compound	symmetry	case	functional	remark	result
cubic zirconium trialuminide	No. 221	Zr vacancy	DFT-r2SCAN	-	relaxation volume V_rel calculated with a supercell of 216 lattice sites -7.3 Å^3; separation between the vacancy center and the closest aluminum atom 2.81 angstrom
zinc-blende GaAs	F-43m	vacancy of As, in its lowest form at each charge	DD-r2SCAN	-	relaxation volume (charge state +1, electron reservoir at the VBM) -7.2 Å^3; relaxation volume in charge state +1 with the Fermi level at the conduction band minimum 11.1 Å^3; (dE_f/dε_∥)_min over orientations, (001) biaxial strain, tension positive, q = +1, EF = E_VBM 15 meV/%; largest (most positive) strain derivative of the formation energy among defect orientations, (001) biaxial tension, charge state +1, Fermi level at the valence band maximum 86 meV/%; lowest slope of formation energy vs. tensile strain among defect orientations, uniaxial stress along [110], charge +1, Fermi level at the valence band maximum -12 meV/%; upper limit over orientations of the formation energy vs. tensile strain slope, uniaxial stress along [110], charge +1, Fermi energy at the valence band edge 97 meV/%
monoclinic hafnia	-	complex formed by H in an interstitial position and H in an interstitial position, in its lowest form at each charge	DFT-r2SCAN	not checked against measurements	relaxation volume of the defect with charge 0 3.7 Å^3; rate of change of formation energy with (001) in-plane biaxial tensile strain at charge 0 -64 meV/%; slope of defect formation energy vs. axial tensile strain, uniaxial stress in the [100] direction, q = 0 -8 meV/%
cubic molybdenum	No. 229	Ag-vacancy complex, in the lowest form on its migration path	DFT-PBEsol	this method missed its lab check	relaxation volume -5.2 Å^3
beta-Ga2O3	C2/m	C on O's site next to a vacancy of O, in its lowest form at each charge	DD-r2SCAN	not checked against measurements	relaxation volume of the defect with charge 0 9.9 Å^3; rate of change of formation energy with (001) in-plane biaxial tensile strain at charge 0 -178 meV/%; slope of defect formation energy vs. axial tensile strain, uniaxial stress in the [100] direction, q = 0 -72 meV/%
wurtzite AlN	P63mc	interstitial vanadium (V, which isn't a vacancy), in the lowest form on its migration path	DFT-HSE06	depends on the cell's size; a rival form or path lies close; not checked against measurements	relaxation volume (charge state +2, electron reservoir at the VBM) 10.3 Å^3; relaxation volume in charge state +2 with the Fermi level at the conduction band minimum 24.3 Å^3
orthorhombic titanium disilicide	No. 70	Ti vacancy, with a the shortest axis and c the longest	DFT-r2SCAN	-	relaxation volume V_rel calculated with a supercell of 192 lattice sites -3.6 Å^3; separation between the vacancy center and the closest silicon atom 2.42 angstrom
orthorhombic molybdenum mononitride	No. 62	diffusion of interstitial H, at the highest saddle for diffusion along [010], H next to 1 N, host N displaced off the lattice sites	DFT-r2SCAN	rough, from a coarse k-mesh	relaxation volume 5.5 Å^3
3C-SiC	F-43m	N on C's site next to a vacancy of C, in the lowest form on its migration path	DFT-HSE06	a rival form or path lies close; not checked against measurements	relaxation volume (charge state +1, electron reservoir at the VBM) -5.2 Å^3; relaxation volume in charge state +1 with the Fermi level at the conduction band minimum -5.6 Å^3
BN	F-43m	Zn on B's site, in its lowest form at each charge	DFT-HSE06	not checked against measurements	relaxation volume (charge state +1, electron reservoir at the VBM) 9.5 Å^3; relaxation volume in charge state +1 with the Fermi level at the conduction band minimum 10.0 Å^3; dE_f/dε_∥ ((001) biaxial strain, tension positive, charge state +1, EF = E_VBM) -374 meV/%; lowest slope of formation energy vs. tensile strain among defect orientations, uniaxial stress along [110], charge +1, Fermi level at the valence band maximum -217 meV/%; upper limit over orientations of the formation energy vs. tensile strain slope, uniaxial stress along [110], charge +1, Fermi energy at the valence band edge -161 meV/%
zircon-type hafnium orthosilicate	-	La atom occupying a Hf lattice site, in its lowest form at each charge	DFT-HSE06	not checked against measurements	relaxation volume (charge state -1, electron reservoir at the VBM) 18.0 Å^3; relaxation volume in charge state -1 with the Fermi level at the conduction band minimum 14.1 Å^3; dE_f/dε_∥ ((001) biaxial strain, tension positive, charge state -1, EF = E_VBM) -351 meV/%; formation energy change per unit tensile strain under [100] uniaxial stress, q = -1, EF at the valence band maximum -167 meV/%
zinc blende indium(III) phosphide	-	Cl in an interstitial position, in the lowest form on its migration path	DFT-r2SCAN	this method missed its lab check	relaxation volume (charge state +1, electron reservoir at the VBM) 26.0 Å^3; relaxation volume in charge state +1 with the Fermi level at the conduction band minimum 39.7 Å^3
alpha-Al2O3	R-3c	Zn on Al's site, in its lowest form at each charge	HSEsol	not checked against measurements	relaxation volume (charge state +1, electron reservoir at the VBM) 4.0 Å^3; relaxation volume in charge state +1 with the Fermi level at the conduction band minimum 12.0 Å^3
cubic indium(III) antimonide	No. 216	Sb-site As at the (111) ISF, charge 0	r2SCAN (VASP)	-	relaxation volume Ω_rel in the bulk-like region distant from the fault -14.8 Å^3
hexagonal La2O3	P-3m1	Zr on La's site next to a vacancy of La, in the lowest form on its migration path	DFT-r2SCAN	a rival form or path lies close; not checked against measurements	relaxation volume (charge state -2, electron reservoir at the VBM) -2.4 Å^3; relaxation volume in charge state -2 with the Fermi level at the conduction band minimum -3.0 Å^3
MgO	Fm-3m	N on O's site next to interstitial H, in its lowest form at each charge	DFT-r2SCAN	the pair may not be bound; not checked against measurements	relaxation volume (charge state -2, electron reservoir at the VBM) 17.3 Å^3; relaxation volume in charge state -2 with the Fermi level at the conduction band minimum -2.3 Å^3; (dE_f/dε_∥)_min over orientations, (001) biaxial strain, tension positive, q = -2, EF = E_VBM -275 meV/%; largest (most positive) strain derivative of the formation energy among defect orientations, (001) biaxial tension, charge state -2, Fermi level at the valence band maximum -237 meV/%; lowest slope of formation energy vs. tensile strain among defect orientations, uniaxial stress along [110], charge -2, Fermi level at the valence band maximum -138 meV/%; upper limit over orientations of the formation energy vs. tensile strain slope, uniaxial stress along [110], charge -2, Fermi energy at the valence band edge -108 meV/%
L12 scandium trialuminide	-	Mn atom occupying an Al lattice site	RPBE	not checked against measurements	relaxation volume -0.7 Å^3; local magnetic moment on the solute atom 3.1 Bohr magnetons; defect-induced change in total magnetic moment 2.9 Bohr magnetons; min. slope of formation energy vs. (001) in-plane biaxial tensile strain across orientational variants of the defect 4 meV/%; maximum dE_f/dε over defect orientations for biaxial tensile strain in the (001) plane 8 meV/%; strain derivative of the defect formation energy for uniaxial stress along [100] (tensile strain positive), minimum over defect orientations 0 meV/%
C-type yttria	-	Zr atom occupying an Y lattice site, in its lowest form at each charge	DD-r2SCAN	not checked against measurements	relaxation volume (charge state +1, electron reservoir at the VBM) -7.3 Å^3; relaxation volume in charge state +1 with the Fermi level at the conduction band minimum -2.7 Å^3; (dE_f/dε_∥)_min over orientations, (001) biaxial strain, tension positive, q = +1, EF = E_VBM 68 meV/%; largest (most positive) strain derivative of the formation energy among defect orientations, (001) biaxial tension, charge state +1, Fermi level at the valence band maximum 74 meV/%; lowest slope of formation energy vs. tensile strain among defect orientations, uniaxial stress along [110], charge +1, Fermi level at the valence band maximum 14 meV/%; upper limit over orientations of the formation energy vs. tensile strain slope, uniaxial stress along [110], charge +1, Fermi energy at the valence band edge 41 meV/%
wurtzite GaN	P63mc	Ta on Ga's site, in its lowest form at each charge	HSEsol	not checked against measurements	relaxation volume (charge state +1, electron reservoir at the VBM) 5.9 Å^3; relaxation volume in charge state +1 with the Fermi level at the conduction band minimum 11.7 Å^3; dE_f/dε_∥ ((001) biaxial strain, tension positive, charge state +1, EF = E_VBM) -193 meV/%; lowest slope of formation energy vs. tensile strain among defect orientations, uniaxial stress along [100], charge +1, Fermi level at the valence band maximum -85 meV/%; upper limit over orientations of the formation energy vs. tensile strain slope, uniaxial stress along [100], charge +1, Fermi energy at the valence band edge -55 meV/%
Ir	Fm-3m	V on Ir's site	DFT-r2SCAN	-	relaxation volume V_rel calculated with a supercell of 216 lattice sites -1.5 Å^3; shortest defect–Ir distance 2.69 angstrom; Q_Bader(V), defect atom 1.39 e
β-silicon nitride	No. 176	Ag in an interstitial position, in the lowest form on its migration path	DFT-HSE06	not checked against measurements	relaxation volume of the defect with charge 0 4.9 Å^3
cubic IrAl	No. 221	Cl in an interstitial position, most stable site, Cl next to 2 Al and 2 Ir	DFT-r2SCAN	the real crystal is probably full of vacancies, unlike this ideal one; rough, from a coarse k-mesh	relaxation volume 26.7 Å^3
silicon-I	-	Ta in an interstitial position, in its lowest form at each charge	DD-r2SCAN	the spin is unsure	relaxation volume (charge state +1, electron reservoir at the VBM) 9.0 Å^3; relaxation volume in charge state +1 with the Fermi level at the conduction band minimum 6.2 Å^3; dE_f/dε_∥ ((001) biaxial strain, tension positive, charge state +1, EF = E_VBM) -70 meV/%; formation energy change per unit tensile strain under [110] uniaxial stress, q = +1, EF at the valence band maximum -33 meV/%
monoclinic ordered Hf₀.₅Zr₀.₅O₂	No. 7	C atom occupying an O lattice site, an ordered alloy, in its lowest form at each charge	DFT-r2SCAN	not checked against measurements	relaxation volume (charge state +2, electron reservoir at the VBM) 5.2 Å^3; relaxation volume in charge state +2 with the Fermi level at the conduction band minimum 9.4 Å^3; dE_f/dε_∥ ((001) biaxial strain, tension positive, charge state +2, EF = E_VBM) -28 meV/%; formation energy change per unit tensile strain under [100] uniaxial stress, q = +2, EF at the valence band maximum 0 meV/%
zinc blende Si₀.₅Ge₀.₅	-	complex formed by a B atom occupying a Ge lattice site and a P atom occupying a Ge lattice site, an ordered alloy, in its lowest form at each charge	DFT-HSE06	not checked against measurements	relaxation volume of the defect with charge 0 -28.1 Å^3; minimum dE_f/dε over defect orientations for biaxial tensile strain in the (001) plane, charge state 0 192 meV/%; maximum dE_f/dε over defect orientations for biaxial tensile strain in the (001) plane, charge state 0 196 meV/%; strain derivative of the defect formation energy for uniaxial stress along [110] (tensile strain positive), charge state 0, minimum over defect orientations 90 meV/%; highest slope of formation energy vs. tensile strain among defect orientations, uniaxial stress along [110], charge 0 94 meV/%
orthorhombic disilicon dinitride oxide	No. 36	complex formed by a F atom occupying an O lattice site and a N vacancy, in its lowest form at each charge	DFT-r2SCAN	not checked against measurements	relaxation volume (charge state -2, electron reservoir at the VBM) 2.1 Å^3; relaxation volume in charge state -2 with the Fermi level at the conduction band minimum -19.2 Å^3; dE_f/dε_∥ ((001) biaxial strain, tension positive, charge state -2, EF = E_VBM) -138 meV/%; formation energy change per unit tensile strain under [100] uniaxial stress, q = -2, EF at the valence band maximum -37 meV/%
Ta	Im-3m	Mg on Ta's site next to a vacancy of Ta, in the lowest form on its migration path	RPBE	a rival form or path lies close; the same calculation in PBEsol missed its lab check	relaxation volume -6.1 Å^3
orthorhombic nickel monosilicide	No. 62	diffusion of interstitial F, on the way F takes a site of Si and pushes that atom out, at the highest saddle for diffusion in three dimensions, F next to 2 Si and 2 Ni	DFT-r2SCAN	rough, from a coarse k-mesh	relaxation volume 13.7 Å^3
cubic elemental silver	No. 225	substitutional In impurity	DFT-r2SCAN	-	relaxation volume V_rel calculated with a supercell of 216 lattice sites 4.4 Å^3; shortest defect–Ag distance 2.93 angstrom; Q_Bader(In), defect atom 0.46 e
B2 NiAl	Pm-3m	Sn on Al's site	DFT-r2SCAN	not checked against measurements	relaxation volume 7.5 Å^3; dE_f/dε for biaxial strain in the (001) plane, tension positive -59 meV/%; ∂E_form/∂ε for [100] uniaxial loading with free lateral relaxation, tensile strain positive -18 meV/%
trigonal ditantalum nitride	No. 162	O bound to the Ta vacancy, O next to 5 Ta and 2 N	DFT-r2SCAN	rough, from a coarse k-mesh	relaxation volume -1.6 Å^3
cubic carbon	No. 227	substitutional Ru impurity, in its lowest form at each charge	DFT-r2SCAN	-	relaxation volume (charge state +1, electron reservoir at the VBM) 12.6 Å^3; relaxation volume in charge state +1 with the Fermi level at the conduction band minimum 13.4 Å^3; (dE_f/dε_∥)_min over orientations, (001) biaxial strain, tension positive, q = +1, EF = E_VBM -663 meV/%; largest (most positive) strain derivative of the formation energy among defect orientations, (001) biaxial tension, charge state +1, Fermi level at the valence band maximum -574 meV/%; lowest slope of formation energy vs. tensile strain among defect orientations, uniaxial stress along [110], charge +1, Fermi level at the valence band maximum -327 meV/%; upper limit over orientations of the formation energy vs. tensile strain slope, uniaxial stress along [110], charge +1, Fermi energy at the valence band edge -283 meV/%